rev-vdW-DF2 gives the band of the bend of OH bonded to two Zn (the lower in wavenumber of 2 such; one mode per cell) at the reacting site before the step O-H* + O-SiH2(NHtBu)* → (O)2SiH2* + tBuNH2 (earlier: SiH2(NHtBu)2 binds at O-H and loses NHtBu as tBuNH2) on a-InGaZnO4 surface at a coverage of 6.9 OH/nm² (1.2 nm² supercell) (remark: such values missed their lab check in r2SCAN+rVV10; one small patch, and a learned potential made the glass; less sure, as it couples to atoms that were held) a ν̃_harm of 740 cm⁻¹.
r2SCAN+rVV10 predicts that the band of the O-H stretch of OH bonded to Al (one mode per cell) at the reacting site after the step Al-O-H* + HfCl4 → Al-O-HfCl3* + HCl (earlier: AlMe3 monomer binds at O-H and loses Me as CH4, then H2O replaces the grafted group's Me with OH, releasing CH4 (twice)) on α-cristobalite SiO2(101) with a single-silanol density of 4.9 nm⁻² (1.6 nm² supercell) (remark: such values missed their lab check in r2SCAN+rVV10; the product may have lower forms) has a ν̃_harm of 3885 cm⁻¹, a Morse-corrected vibrational frequency of 3701 cm⁻¹ and a harmonic band position after H → D exchange of 2830 cm⁻¹.
r²SCAN predicts that the H–As complex (H_{i}–As_{Ga}) in zinc-blende GaAs (No. 216) (charge -1, C3v symmetry, local vibrational mode: the highest of 2, mainly a stretch of As-H) has a ν_harm of 1870 cm⁻¹, a harmonic mode frequency ω (64-site supercell, Brillouin zone sampled at one point) of 1878 cm⁻¹ and a harmonic wavenumber with deuterium substituted for the hydrogen atom of the defect of 1330 cm⁻¹.
rev-vdW-DF2 gives the band of the bend of SiH bonded to three Si (2 modes per cell) at the reacting site after the step SiH3Cl(g) → SiH2Cl* + H* (at neighbouring atoms of two dimers in one row (bare Si and bare Ge)) on bare Si(001) slab with the (2×1) reconstruction (2.4 nm² supercell) (remark: the product may have lower forms) an intensity-weighted centroid of the harmonic frequencies of 597 cm⁻¹.
rev-vdW-DF2 predicts that the band of the N-H stretch of weakly hydrogen-bonded NH bonded to two Si (2 modes per cell) at the reacting site before the step Ru(dmbd)(CO)3 → Ru(dmbd)(CO)2* + CO (dmbd = 2,3-dimethylbutadiene) on β-Si3N4(0001) surface terminated with 6.0 NH2 and 6.0 NH per nm² (1.5 nm² supercell) (remark: such values missed their lab check in r2SCAN+rVV10) has an intensity-weighted centroid of the harmonic frequencies of 3260 cm⁻¹.
RPBE at r2SCAN's lattice gives C on O's site next to C on O's site in HfO2 (Pca21) (charge +2, at a 4-fold site of O, C1 symmetry, local vibrational mode: the only one, mainly a stretch of C-C) (remark: its lab check passed, but had no case like this) a ν_harm of 1804 cm⁻¹.
PBEsol at r2SCAN's lattice predicts that the C–C complex (C_{Al}–C_{Al}) in alpha-Al2O3 (charge -2, Ci symmetry, local vibrational mode: the highest of 5, shared by the defect's C and C) (remark: its lab check passed, but had no case like this) has a ν_harm of 1893 cm⁻¹.
rev-vdW-DF2 gives the band of the rock of CH3 bonded to Al (mixed with the rock of CH3 bonded to Al and Ru; the lower in wavenumber of 2 such; one mode per cell) at the reacting site after the step AlMe3 → AlMe2* + Me* on Ru(0001) with a (2×2) O adlayer at quarter-monolayer coverage in hcp hollows (1.0 nm² supercell) (remark: such values missed their lab check in r2SCAN+rVV10; the product may have lower forms) a ν̃_harm of 646 cm⁻¹.
r²SCAN gives As on Ge's site next to interstitial H in rutile GeO2 (P42/mnm) (charge 0, C1 symmetry, local vibrational mode: the highest of 2, mainly a stretch of O-H) a ν_harm of 3413 cm⁻¹, a harmonic wavenumber with deuterium substituted for the hydrogen atom of the defect of 2484 cm⁻¹ and a harmonic LVM frequency with one ¹⁶O located 0.98 Å from the defect H replaced by ¹⁸O of 3402 cm⁻¹.
RPBE at r2SCAN's lattice predicts that the H–vacancy complex (H_{i}–V_{Te}) in sphalerite-type CdTe (charge +1, C2v symmetry, local vibrational mode: the highest of 3, an asymmetric Cd-H-Cd stretch) (remark: rough, as the stretch pulls hard on its neighbours) has a harmonic mode frequency ω (64-site supercell, Brillouin zone sampled at one point) of 1094 cm⁻¹.
r2SCAN+rVV10 gives a gain peak (mostly the symmetric B-H stretch of BH2 bonded to two Ge) in the infrared difference spectrum (after less before, reacting groups only, field normal to the surface, 20 cm-1 line width) of the step BH3(g) → BH2* + H* (at the two atoms of one dimer (bare Ge and bare Ge)) on clean Ge(001)-2×1 (2.6 nm² cell) (remark: other bonds also changed, which the equation doesn't show; the product may have lower forms) a ν̃_harm of 2488 cm⁻¹.
HSE06 at r2SCAN's lattice gives a B-for-Ga substitution in alpha-GaN (charge +1, C3v symmetry, local vibrational mode: the highest of 6, 2-fold degenerate) a ν_harm of 943 cm⁻¹.
HSE06 at r2SCAN's lattice gives the Fe–Be complex (Fe_{Ga}–Be_{Ga}) in monoclinic Ga2O3 (charge +1, at a 4-fold site of Ga and a 6-fold site of Ga, C1 symmetry, local vibrational mode: the highest of 2) (remark: its lab check passed, but had no case like this) a ν_harm of 932 cm⁻¹.
RPBE at r2SCAN's lattice predicts that interstitial Si in 3C-SiC (F-43m) (3C polytype, charge 0, C2v symmetry, local vibrational mode: the 2nd highest of 4, mostly of atoms other than the defect's Si) (remark: may lie within the host's longitudinal optical band) has a ν_harm of 981 cm⁻¹.
r2SCAN+rVV10 predicts that the band of the antisymmetric deformation of CH3 bonded to Pt (mixed with the antisymmetric deformation of CH3 bonded to C; antisymmetric deformation of CH3 bonded to Ir; 5 modes per cell) at the reacting site after the step Pt(MeCp)Me3 → Pt(MeCp)Me2* + Me* on adsorbate-free Ir(111) (1.0 nm² supercell) (remark: such values missed their lab check in r2SCAN+rVV10; other bonds also changed, which the equation doesn't show; the product may have lower forms) has an intensity-weighted centroid of the harmonic frequencies of 1445 cm⁻¹ and a harmonic band position after H → D exchange of 1052 cm⁻¹.